At the HSE06, on the structure from r2SCAN level, scheelite-type BaMoO₄ shows a high-frequency dielectric constant (HSE06) of 3.27.
According to HSE06, on the structure from r2SCANh, TiGe2O6 in P42/mnm has a high-frequency dielectric constant (HSE06) of 4.54.
According to HSE06, on the structure from r2SCANh, LaMoO₄ in P2₁/c, #14 has a high-frequency dielectric constant (HSE06) of 5.36.
According to HSE06, on the structure from r2SCANh, stillwellite-type LaSiBO₅ in P3₁, #144 has a high-frequency dielectric constant (HSE06) of 3.14.
At the HSE06, on the structure from r2SCANh level, CaGeO₃ wollastonite in P1̄, #2 shows a high-frequency dielectric constant (HSE06) of 2.82.
At the HSE06, on the structure from r2SCAN level, GeNb₂O₆ in C2/c, #15 shows a high-frequency dielectric constant (HSE06) of 5.51.
At the HSE06, on the structure from r2SCAN level, SnAs₄O₁₂ in Pbcn, #60 shows a high-frequency dielectric constant (HSE06) of 3.00.
According to HSE06, on the structure from r2SCANh, BaTi₆O₁₃ in P1̄, #2 has a high-frequency dielectric constant (HSE06) of 5.06.
According to HSE06, on the structure from r2SCANh, Al2GeS in I-42d has a high-frequency dielectric constant (HSE06) of 8.67.
According to HSE06, on the structure from r2SCAN, Sr4Ti5Si4O22 in C2/m has a high-frequency dielectric constant (HSE06) of 3.71.
According to HSE06, on the structure from r2SCAN, ZnSn₃Nb₂O₉ in Cm, #8 has a high-frequency dielectric constant (HSE06) of 5.17.
According to HSE06, on the structure from r2SCAN+U, calcite-type FeBO₃ in R3̄c, #167 has a high-frequency dielectric constant (HSE06) of 4.42.
According to HSE06, on the structure from r2SCAN, RuSi2 in Cmce has a high-frequency dielectric constant (HSE06) of 16.32.
According to HSE06, on the structure from r2SCAN, As₄S₁₀ in R3c, #161 has a high-frequency dielectric constant (HSE06) of 3.79.
At the HSE06, on the structure from r2SCAN level, beta-Ga₂O₃ in C2/m, #12 shows a high-frequency dielectric constant (HSE06) of 3.59. Experimentally, it has an electronic permittivity of 3.53 (β).
According to HSE06, on the structure from r2SCAN+rVV10, BaTeO3 in P21/m has a high-frequency dielectric constant (HSE06) of 3.56.
According to HSE06, on the structure from r2SCAN+U, Mg₃VO₄ in Pm3̄m, #221 has a high-frequency dielectric constant (HSE06) of 3.51.
According to HSE06, on the structure from r2SCAN, GaTiTaO₆ in P4₂nm, #102 has a high-frequency dielectric constant (HSE06) of 4.97.
According to HSE06, on the structure from r2SCAN+U, Bi₂NiO₆ in P4₂/mnm, #136 has a high-frequency dielectric constant (HSE06) of 6.17.
At the HSE06, on the structure from r2SCAN level, α-Gd₂Mo₃O₁₂ shows a high-frequency dielectric constant (HSE06) of 3.88.
According to HSE06, on the structure from r2SCAN, Y₄Ga₂O₉ in P2₁/c, #14 has a high-frequency dielectric constant (HSE06) of 3.43.
At the HSE06, on the structure from r2SCAN+D4 level, orthorhombic GeSe shows a high-frequency dielectric constant (HSE06) of 11.76.
According to HSE06, on the structure from r2SCAN, Ba₃Gd₂O₅(O₂) in C2/m, #12 has a high-frequency dielectric constant (HSE06) of 3.55.
According to HSE06, on the structure from r2SCANh, Nb₂MoO₈ in P1, #1 has a high-frequency dielectric constant (HSE06) of 4.46.